Cu2Ba3 (P-3m1, #164) by r²SCAN => Fermi-level DOS projected onto Ba 5d orbitals (per eV per Ba atom) 0.82, Fermi-level DOS projected onto Cu 3d orbitals (per eV per Cu atom) 0.041
K3SiNO3F6 (P63/mmc, #194) by r2SCAN with spin–orbit coupling => hole-band spin splitting 0.00 meV, valence-band spin-splitting strength αv 0.00 eV Å, spin splitting of the conduction band 0.00 meV, spin-splitting parameter α of the conduction band 0.00 eV Å
GaIn2Ca (I4/mmm, #139) by r²SCAN => nearest-neighbour In–Ga distance 2.98 Å, nearest-neighbour Ca–Ga distance 3.11 Å, nearest-neighbour Ca–In distance 3.28 Å
InRh4NbMg2 (P4/mmm, #123) by r²SCAN => bulk modulus B 171 GPa